Simulation summary

According to r2SCAN with HSE06 band edges, Ru<sub>3</sub>Mo on a-SiO<sub>2</sub> (remark: a learned potential made the glass; doubtful) has a Schottky barrier height for holes of 4.819 eV. At the r2SCAN+rVV10 with HSE06 band edges level, Pnma TaVO5(100) on Cmc21 Si2N2O(100) shows a valence band lineup (TaVO<sub>5</sub> measured from Si<sub>2</sub>N<sub>2</sub>O) of -0.19 eV and a conduction band lineup (TaVO<sub>5</sub> measured from Si<sub>2</sub>N<sub>2</sub>O) of -3.34 eV. At the r2SCAN+rVV10 level, ScNiBi(110) on potassium iodide (110) shows a work per unit area to separate the interface into two free surfaces of 0.43 J m⁻², a d<sub>min</sub> (film–substrate) of 2.68 Å and an interfacial dipole energy of 1.70 eV. At the r2SCAN+rVV10 level, scandium trialuminide (100) on tetragonal hafnium oxide (001) shows a d<sub>min</sub> (film–substrate) of 1.81 Å and an interfacial dipole energy of 0.14 eV. According to r2SCAN+rVV10 with HSE06 band edges, R32 Ni3Se2(10-11) on Pbam PbZrO3(001) (remark: this method failed a lab check: a barrier's change between two metals on one substrate) has a Schottky barrier height for electrons of 1.43 eV and a Schottky barrier height for holes of 2.10 eV. According to r2SCAN with HSE06 band edges, PdSn<sub>3</sub> in contact with 6H-SiC(000-1) (remark: this method failed its lab check) has a Schottky barrier height for electrons of 2.36 eV and a Schottky barrier height for holes of 0.55 eV. At the r2SCAN+rVV10 level, Pnma Sr2Ge(100) on P63mc AlN(10-10) shows a work per unit area to separate the interface into two free surfaces of 1.53 J m⁻², a d<sub>min</sub> (film–substrate) of 2.51 Å and an interfacial dipole energy of -1.39 eV. At the r2SCAN+rVV10 level, ruthenium diantimonide (010) on calcium chloride (100) shows a work per unit area to separate the interface into two free surfaces of 0.23 J m⁻², a d<sub>min</sub> (film–substrate) of 2.60 Å and an interfacial dipole energy of -0.21 eV.